Simulation summary

1. bulk InP (F-43m) in which 1.56% of the indium sites are occupied by lead (impurity density 3.1×10²⁰ cm⁻³), periodically arranged neutral impurities, cell dimensions from r2SCAN+rVV10 for the undoped crystal, no spin-orbit interaction: LAK on r2SCAN geometries (remark: not checked against measurements) calculated mean energy of the majority-spin Pb s level in the gap (above the valence band edge) 1.13 eV, calculated bottom of the majority-spin Pb s level in the gap (above the valence band edge) 0.89 eV, calculated top of the majority-spin Pb s level in the gap (above the valence band edge) 1.18 eV, filling of the majority-spin Pb s level in the gap 99 %, share on Pb of the majority-spin Pb s level in the gap 28 %